Sb_B in free-standing monolayer h-BN was studied in r²SCAN+rVV10 (remark: the conduction band edge is a weakly bound state; such values missed their lab check), where its (0/−1) defect level below the bottom of the conduction band equals 0.26 eV. Within r2SCAN meta-GGA, an O atom (bonded to 2 Ga and 1 Zn; 2.05 Å from the defect) at an O vacancy (charge +2; the missing O was bonded to 1 In, 2 Ga and 1 Zn; nearest metals Ga at 1.9 Å, Ga at 2.2 Å, Zn at 2.3 Å, In at 2.7 Å and Ga at 3.0 Å) in amorphous mixed oxide of indium, gallium and zinc in the atomic proportions 2:3:1 (remark: such values missed their lab check; a learned potential made the glass; the sign means little, as η is near 1) is found to have a ¹⁷O C_Q of 4.82 MHz and a η (EFG) of 0.94. a free-standing (011) film of 8 cation layers cut from polar orthorhombic (Pca21) Hf0.5Zr0.5O2 (polar axis c, Hf and Zr in alternate planes, with 2 H2O taken up on each face per 37 Å² cell) was studied in r²SCAN+rVV10 (remark: not checked against measurements; it may have no barrier to the lower form; sensitive to the arrangement of H; only metastable), where its vacuum level offset ΔE_vac (positive polar face minus negative polar face) equals -2.14 eV. H⁺ fragment ion production via e⁻ + HOCH2CH2OH → HOCH2CH2O + H⁺ + 2e⁻ in the gas phase (parent molecule: ethylene glycol) was studied in B2GP-PLYP-D3(BJ)//ωB97X-D3(BJ) (remark: this method's mean absolute error is over its lab check's limit), where its reaction threshold energy from thermochemistry at 0 K equals 17.95 eV. Within RPBE//rev-vdW-DF2, the reaction Mo((CH3)3CN)2(CH3NCH2)(N(CH3)2)* → Mo((CH3)3CN)2(N(CH3)2)* + CH3NCH2* on Mo(321) (remark: this method puts whole depositions too far uphill) is found to have a reaction energy with each species adsorbed separately of -1.80 eV. the gas-phase dissociative electron attachment e⁻ + ReO2Me → Re(O)Me⁻ + O was studied in ωB97M-V//ωB97X-D3(BJ) (remark: not checked against measurements; a ground state's spin is unsure), where its reaction threshold energy from thermochemistry at 0 K equals 5.60 eV. the 180° domain wall on (010) in polar orthorhombic (Pca21) ZrO2 (with the tetragonal pattern reversed and the polar layers in register, which is locally Pbca, strained across the polar axis by 0% along a and -3% along b) was studied in r2SCAN meta-GGA (remark: not checked against measurements), where its polarization change across the domain wall, with oxygen crossing the cation plane equals 129.9 μC/cm². HBr/InP(110) (8.2 molecules nm⁻² adsorbed on the clean surface) (1.47 nm^2 surface supercell) was studied in r²SCAN+rVV10 (remark: a rebuilt layer, which a real surface needn't reach), where its initial mean Bader charge of surface In later bonded to 1 added Br equals 0.90 e, its final-state mean Bader charge of surface indium bonded to 1 added Br equals 1.10 e, its mean interatomic distance, prior to modification, along the In–P back bonds that stay intact, for surface In binding 1 added Br equals 2.538 Å and its mean d(In–P) of intact back bonds, post-modification, surface In with 1 added Br equals 2.546 Å. Within harmonic transition-state theory on r²SCAN+rVV10//rev-vdW-DF2, the reaction SiCl* → Cl* + Si* on Si-terminated ZrSi2(021) (axes c < a < b) (remark: the same calculation in rev-vdW-DF2 missed its lab check on barriers) is found to have a log10 of the rate constant of the forward reaction in s⁻¹ at 200 °C of 3.8, a log10 of the rate constant of the forward reaction in s⁻¹ at 300 °C of 5.3, a log10 of the rate constant of the forward reaction in s⁻¹ at 400 °C of 6.4 and a log10 of the reverse rate coefficient in s⁻¹ per surface site at 300 °C, for unit coverages of the reacting species of 1.8. Within HSE06 on r²SCAN geometries, an O atom (bonded to 3 Ga; 3.54 Å from the defect) at an O vacancy (charge 0; the missing O was bonded to 3 Ga; nearest metals Ga at 1.4 Å, Ga at 1.5 Å, Ga at 2.1 Å, Ga at 3.2 Å and Ga at 3.3 Å) in amorphous Ga-Zn oxide (Ga:Zn = 5:1) (remark: such values missed their lab check; a learned potential made the glass) is found to have a ¹⁷O C_Q of 4.59 MHz. HfCl4 on a-Si3N4 with 4.3 F and 4.3 NH per nm² (non-dissociative adsorption, θ = 0.86 nm⁻²) was studied in r²SCAN+rVV10 (remark: not checked against measurements; one small patch, and a learned potential made the glass; the surface is metastable, as it has a lower form), where its adsorption energy, negative when adsorption is favourable equals -0.98 eV. the reaction SiCH2CHCH2* → CH2CHCH2* + Si* on Si-terminated IrSi(011) (axes b < a < c) was studied in r²SCAN+rVV10//rev-vdW-DF2 (remark: the same calculation in rev-vdW-DF2 missed its lab check; only an estimate, as no saddle converged), where its forward barrier E_a,fwd, referenced to the adsorbed reactant equals 0.49 eV. Within r²SCAN-D4//ωB97X-D3(BJ), dissociative electron attachment to gas-phase FeS2 yielding FeS⁻ + S (remark: not checked against measurements; a ground state's spin is unsure) is found to have a reaction threshold energy from thermochemistry at 0 K of 1.27 eV. the polar dissociation of an isolated Zn(NCO)2 molecule to Zn(NCO)⁺ and NCO⁻ by electron impact was studied in PBE0-D3(BJ)//ωB97X-D3(BJ) (remark: not checked against measurements), where its reaction threshold energy from thermochemistry at 0 K equals 9.84 eV. Within RPBE ΔSCF on r²SCAN+rVV10 geometries, an F atom (in C2F3O; bonded to C; one of 3 alike) of reacted CF3COOH (split into OH (on Co and Si) and C2F3O (on Co and Si)) on CoSi2(111) without adsorbates, its outer trilayer consisting of one Co plane between two Si planes (areal coverage of 0.91 per square nanometer) (remark: its lab check passed, but had no case like this; other products may be lower) is found to have a BE(F 1s) relative to the Fermi edge with single-line experimental calibration of 687.08 eV. Silicon-site strontium in zinc blende GeSi was studied in HSE06 hybrid DFT (remark: not converged with the cell's size; a charge may not be stable), where its (0/−1) defect level above the top of the valence band equals 0.63 eV and its (0/−1) defect level below the bottom of the conduction band equals 0.46 eV. the gas-phase dissociation SnF(dmamp)⁺ → SnF⁺ + dmamp (dmamp: 1-dimethylamino-2-methyl-2-propoxo) was studied in ωB97M-V//ωB97X-D3(BJ) (remark: not checked against measurements), where its 0 K dissociation energy equals 3.26 eV. TaCl5 adsorbed on a full inhibitor layer of aniline (bound by aniline → C6H6N* + ½ H2; 1.9 per nm²) on bare Ru(0001) slab (simulation cell cross-section 1.57 nm²) was studied in rev-vdW-DF2//r²SCAN+rVV10 (remark: not checked against measurements; the inhibitors move aside, over an unknown barrier), where its E_ads of the molecule (negative = bound) equals -2.21 eV. Within HISS, an O vacancy near the interface of SiO2 on Si0.75Ge0.25(110) strained to Si (5.5 Å deep in the a-SiO2 layer measured from interface 2, bonded to 2 Si) (remark: one site in one model; not converged with the cell's size; the same calculation in HSE06 missed its lab check) is found to have a U_eff = E(q+1) + E(q−1) − 2E(q) at q = +1 of -1.01 eV. Within r2SCAN meta-GGA, Zn-Zr co-doped wurtzite GaN with 16.7% Zn and 16.7% Zr on the cation sites (σ = 0, single SQS configuration, Ga32Zn8Zr8N48) (remark: not checked against measurements) is found to have an a-axis length of 3.274 Å and a c-axis length of 5.228 Å. Within ωB97X-D3(BJ), the gas-phase reaction HfCpCl3 + Si(OH)3(Si(OH)3) → Hf(Si(OH)3)CpCl2 + SiCl(OH)3 (second reactant: a molecular model of an oxygen vacancy, which is an Si-Si bond; surface modeled: silica) (remark: another of the model's groups binds in the highest saddle, which may lie too low) is found to have an activation entropy ΔS‡ at 298 K and 1 bar for the singlet pathway from isolated reactants of -251.1 J/(mol K) and a ΔZPE‡ (singlet, relative to separated reactants) of 12.6 kJ/mol. gaseous PdF2 (name: palladium difluoride) was studied in ωB97M-V//ωB97X-D3(BJ) (remark: not checked against measurements; a ground state's spin is unsure), where its IP_vert equals 11.85 eV, its AIE equals 11.64 eV, its electron affinity (vertical) equals 3.20 eV and its adiabatic electron affinity (EA_a) equals 3.52 eV. Within r²SCAN-D4//ωB97X-D3(BJ), the gas-phase ion-pair formation e⁻ + GeCl2(NMe2)2 → GeCl(NMe2)2⁺ + Cl⁻ + e⁻ (remark: not checked against measurements) is found to have a reaction threshold energy from thermochemistry at 0 K of 6.91 eV. the gas-phase insertion SiH3N(CH3)2 + SiF2 → CH3N(CH3)SiH2SiHF2 was studied in ωB97X-D3(BJ), where its Hirshfeld charge on the less positive Si at the reaction site in the product equals 0.28 e and its Hirshfeld charge on the more positive Si at the reaction site in the product equals 0.40 e.